Calculated properties

1. dissociative ionization of gas-phase AuI2 by electron impact to give AuI⁺ + I + 2e⁻: ωB97M-V//ωB97X-D3(BJ) (remark: not checked against measurements) thermochemical threshold at 0 K 10.54 eV
2. 2H-WSe2, iridium dopant on a tungsten site: r²SCAN+rVV10 with HSE06 band edges ZPL energy for electron capture by the +1 charge state 0.83 eV, Franck-Condon shift dFC for capture of an electron by a center of charge +1 0.09 eV, average vibrational quantum for electron capture by a centre of charge +1 18 meV, Huang–Rhys factor S (lower bound, electron capture, q = +1) 5.1, configuration-coordinate crossing-point barrier for electron capture by the +1 charge state 1.53 eV, photoluminescence linewidth at 300 K for recombination of a conduction-band electron with the defect in charge state +1 0.16 eV
3. β-Si3N4(0001) (NH2: 6.0 nm⁻², NH: 6.0 nm⁻²), band of the Si-I stretch of I bonded to Si (mixed with the skeletal bend at SiH2 bonded to I and N; one mode per cell) at the reacting site after the step N-H* + SiH2I2 → N-SiH2I* + HI, slab model with a cell area of 1.5 nm²: rev-vdW-DF2 (remark: the product may have lower forms) mean bond distance of the stretching bonds 2.513 Å
4. freestanding ZrO2 membrane with (111) faces and 3 cation layers, derived from the monoclinic P21/c polymorph, H2O coverage of 4 per 49 Å² on each side: one-shot HSE06 on r²SCAN+rVV10 orbitals and geometries (remark: this method missed its lab check; sensitive to the arrangement of H; the k-mesh can miss a band edge) ionisation potential from the bulk valence band maximum averaged over the two faces 7.10 eV
5. AlN (wurtzite), stress-free, uniform polarization reversal through the layered hexagonal structure: DFT (PBEsol) c-axis spontaneous polarization, half the polarization change on switching 133.8 μC cm⁻²
6. Ruddlesden-Popper Sr4Ti3O10 with 4 Sr replaced by Ca per 2 formula units, lowest arrangement found, stress-free, space group Aea2: r²SCAN+rVV10 (remark: not checked against measurements; the Ruddlesden-Popper cell can't hold tilts that may lower it) effective coordination number (ECoN) of Sr 11.1, max. Sr displacement from ideal site 0.04 Å, average Ti–ligand bond length 1.949 Å, minimum first-shell bond length R_min of Ti 1.906 Å, effective coordination number (ECoN) of Ti 5.9, max. Ti displacement from ideal site 0.20 Å
7. vapor-phase oxidative addition reaction between Rh(acac)(CO) and SiH2Cl2 yielding Rh(SiH2Cl)(acac)Cl(CO), acac: acetylacetonate: ωB97X-D3(BJ) molar entropy of the transition structure for elementary step 2 of 2 on the singlet PES relative to the separated reactants (298 K, 1 bar) -189.8 J/(mol K), ΔZPVE (TS minus isolated reactants, singlet PES, step 2 of 2) 3.4 kJ/mol
8. a-HfO2-coated a-InGa3Zn2O8, O atom (bonded to 2 Ga at 1.83 to 1.84 Å and 1 In at 2.25 Å; 2.9 Å from the defect's centre; 5.0 Å into the amorphous InGa3Zn2O8 from the interface) at an O vacancy (charge 0; 2.5 Å into the amorphous InGa3Zn2O8 from the interface) in a stack: r²SCAN ΔSCF on HSE06 geometries (remark: atoms' shifts narrowly missed their lab check; one small model of the interface) O 1s chemical shift relative to the same atom in the absence of the defect 0.09 eV
9. gaseous MoCl4Br, name: bromotetrachloromolybdenum: ωB97X-D3(BJ) zero-point energy correction 0.179 eV, lowest harmonic wavenumber ν̃_min 16 cm-1, highest harmonic vibrational frequency 466 cm-1
10. oxidative addition RhCl(CO)(g) + CH4(g) → RhH(CH3)Cl(CO)(g): transition-state theory with Eckart tunneling on ωB97M-V//ωB97X-D3(BJ) (remark: this method missed its lab check on rates; needs a change of spin, so may be far slower; may be far slower at low pressure) log10 P_rxn (per collision, singlet channel, T = 100 °C, high-pressure limit) -5.5, log10 P_rxn (per collision, singlet channel, T = 200 °C, high-pressure limit) -5.0, log10 P_rxn (per collision, singlet channel, T = 300 °C, high-pressure limit) -4.7, log10 P_rxn (per collision, singlet channel, T = 400 °C, high-pressure limit) -4.4
11. Al2 Cu1 in I4/mcm, tetragonal, phosphorus dopant on a copper site: PBEsol + defect scattering theory (remark: not checked against measurements) average residual resistivity per at.% over crystal directions, dilute limit 5.31 μΩ cm per at.%
12. amorphous InGaZnO4 generated with a cooling rate of 270 K/ps, O atom (bonded to 1 In and 3 Zn; 3.09 Å from the defect) at an O vacancy holding two H (charge 0; as two H on metals; the missing O was bonded to 3 Zn; nearest metals Zn at 1.6 Å, Zn at 2.1 Å, Zn at 2.3 Å, Zn at 3.1 Å and In at 3.7 Å): HSE06 on r²SCAN geometries (remark: such values missed their lab check; a learned potential made the glass) ¹⁷O quadrupolar coupling constant C_Q -1.33 MHz
13. gaseous PMe2(OSiMe3), name: dimethyl(trimethylsiloxy)phosphine: binary-encounter-Bethe (BEB) theory on Hartree-Fock orbitals with an ωB97M-V threshold (remark: not checked against measurements) maximum of the total ionization cross section σ_ion(E) for electron collisions 22.1 Å², E(σ_max) for electron-impact ionization 74 eV
14. gaseous AlMe2: PBE0-D3(BJ) r(Al-C) between the central atom and the ligand 1.969 Å, intrinsic atomic orbital charge on the central Al 0.76 e, central-atom Al charge from Bader charge analysis 1.49 e
15. reaction Ru(C6H6)(chd)* + O* → Ru(cyclo[CH2CHCHCHCHCH])(C6H6)* + OH* on Ru(0001), chd: 1,3-cyclohexadiene: optB88-vdW//rev-vdW-DF2 (remark: the same calculation in rev-vdW-DF2 missed its lab check) activation barrier from reactants adsorbed at infinite separation 1.93 eV
16. dissociation of gaseous CoH(CO)3⁺ into Co(CO)3 and H⁺: ωB97M-V//ωB97X-D3(BJ) (remark: not checked against measurements; unsure, as CCSD(T) disagrees; the double hybrid and the other functionals disagree) dissociation energy D_0 8.49 eV
17. N2 O1 Si2 in Cmc21, orthorhombic, nitrogen-on-oxygen antisite, lowest formation energy configuration for each q: DFT (r2SCAN) (remark: the supercell may bias an open shell's anisotropy; not checked against measurements) strain derivative of the defect formation energy, dE_f/dε, for biaxial tension in the (001) plane, q = +1, EF at the VBM -17 meV/%, strain derivative of the defect formation energy under uniaxial tension along [100], charge state +1, Fermi level at the VBM 10 meV/%
18. Al3 Ti1 in I4/mmm, tetragonal, nickel diffusing by the vacancy mechanism, substitutional on the Al site, paired with an Al vacancy, chemical potentials limited by the elemental phases or spontaneous vacancy formation, competing compounds neglected: RPBE on r²SCAN geometries (remark: the same calculation in r2SCAN missed its lab check; diffusion in real samples may be far faster) diffusion activation energy at the equilibrium vacancy concentration under Ti-rich conditions 2.76 eV, diffusion activation energy at the equilibrium vacancy concentration under Al-rich conditions 3.27 eV
19. aqueous cleavage of the Ge-H bond of GeH(GeH3)2-H (a cluster model of germanium) by OH⁻ with N(CH3)4⁺, 3 extra explicit H2O, [preassociated etchant] = 1 M, direct route, no adduct: ωB97M-V/C-PCM//B3LYP-D4 (remark: this method missed its lab check; no saddle was found, so a constrained structure stands in for it) free energy ΔG at 25 °C of the first activated complex, in which Ge-O forms as Ge-H breaks, taking the separated reactants as zero 125.0 kJ/mol
20. Al(CH3)Cl2* dissociation to Al(CH3)Cl* + Cl* at the (111) surface of copper: rev-vdW-DF2 (remark: this method missed its lab check) forward barrier Ea,fwd, referenced to the adsorbed reactant 0.27 eV, transition-state energy referenced to the vapour-phase reactant -0.94 eV
21. MoCl2* dissociation to MoCl* + Cl* at the (321) surface of molybdenum: harmonic transition-state theory on RPBE//rev-vdW-DF2 log10 of the rate constant of the forward reaction in s⁻¹ at 200 °C 11.5, log10 of the rate constant of the forward reaction in s⁻¹ at 300 °C 11.7, log10 of the rate constant of the forward reaction in s⁻¹ at 400 °C 11.9, log10 of the reverse reaction rate per site in s⁻¹ at unit coverages and 300 °C 7.4
22. Mn at the Mo(110)/TaN(0001) coincidence interface with Ta-terminated WC-type TaN, substitutional at the most loosely packed Mo site, 1.05 nm² per solute, 15:14 supercell matching, rotation 0.4°, in-plane strain in TaN of 1.4% and -0.7%: DFT (r2SCAN) (remark: not checked against measurements; an idealized interface, with no sites tried inside the TaN) E_seg vs. substitutional solute in bulk Mo (E_seg < 0: segregation favored) 0.04 eV
23. electron-attachment-induced cleavage of vapor-phase FeBr2(CO)2 into neutral FeBr(CO)2 and the atomic bromine anion: PBE0-D3(BJ)//ωB97X-D3(BJ) (remark: not checked against measurements; a ground state's spin is unsure) thermochemical threshold at 0 K -0.55 eV
24. initially bare Ni(111), after adsorbing 28.9 H per nm², 0.62 nm² cell: r²SCAN+rVV10 (remark: from a provisional projection) initial-state average ICOHP of the back bonds to Ni left unbroken, for surface Ni that gains 1 added H neighbours -1.01 eV, back-bond strength as mean ICOHP after modification, intact Ni–Ni bonds of surface Ni bonded to 1 added H -0.93 eV
25. H⁻ + Ca channel in DEA to gaseous CaH: B2GP-PLYP-D3(BJ)//ωB97X-D3(BJ) (remark: not checked against measurements) thermochemical threshold at 0 K 1.05 eV
26. gaseous SiBr(NMe2)2, name: bromobis(dimethylamido)silicon: ωB97M-V without VV10//ωB97X-D3(BJ) (remark: not checked against measurements) orientationally averaged static electronic polarizability 18.3 Å^3
27. gas-phase adduct of Pt(CH3)2 with H2O preceding oxidative addition to form PtH(CH3)2(OH), singlet spin state: ωB97X-D3(BJ) scissile O–H bond distance 0.97 Å, MBO(O–H) for the bond broken during the reaction 0.97, r_Pt–O (bond formed during the reaction) 2.28 Å, Mayer bond order of the new Pt–O bond made by the reaction 0.21, r_Pt–H (bond formed during the reaction) 2.72 Å, Mayer bond order of the new Pt–H bond made by the reaction 0.00
28. SiCl4* on m-HfO2(001) fluorinated with 7.6 bridging F per nm², molecular adsorbate, areal density 0.95 nm⁻²: r²SCAN+rVV10 (remark: one of several forms of this termination; the surface is metastable, as it has a lower form; at best metastable, as a reacted form is lower in r2SCAN+rVV10) min. d(Cl–Hf), adsorbate Cl to surface Hf 3.00 Å, maximum change in Si–Cl bond length upon adsorption 0.035 Å
29. adsorbate-free Ir(111), reaction WCl5 → WCl4* + Cl* (dissociative adsorption), 1.02 nm² simulation cell: RPBE//r²SCAN+rVV10 (remark: not checked against measurements) precursor-state adsorption energy before reaction (negative = bound) -0.94 eV, reaction energy relative to the separated reactants -1.03 eV
30. Hf1 O4 Zr1 in Pc, monoclinic, magnesium dopant on a hafnium site, total magnetization (μB): 1 for q = +1, 0 for q = 0, metastable minimum for q = 0: HISS (remark: the same atoms are lower as another defect; such values missed their lab check) photoluminescence linewidth at 0 K for recombination of a conduction-band electron with the defect in charge state +1 0.63 eV
31. amorphous In-Ga-Zn oxide (In:Ga:Zn = 3:1:2), O atom (bonded to 2 In and 1 Ga; 3.05 Å from the defect) at interstitial H (charge -1; as H on metal; nearest metals In at 1.7 Å, In at 3.1 Å, In at 3.3 Å, Ga at 3.6 Å and Zn at 3.7 Å): DFT (r2SCAN) (remark: such values missed their lab check; a learned potential made the glass; usually not the lowest form at this charge) ¹⁷O quadrupolar coupling constant C_Q 5.21 MHz, quadrupole asymmetry parameter η 0.53
32. amorphous oxide with a metal composition of In:Ga:Zn = 1:1:4, Ga atom (bonded to 4 O at 1.81 to 1.88 Å), pristine, quenched model 1: r²SCAN with semicore states (remark: such values missed their lab check; a learned potential made the glass) NQCC C_Q for Ga-71 -8.7 MHz